First-principles data

- Rb2Sn2O3 in R-3m, no. 166: an optimally tuned hybrid (PBE-based, with a spin-orbit correction) calculated excess of the least direct gap over the band gap, by the optimally tuned hybrid 0.00 eV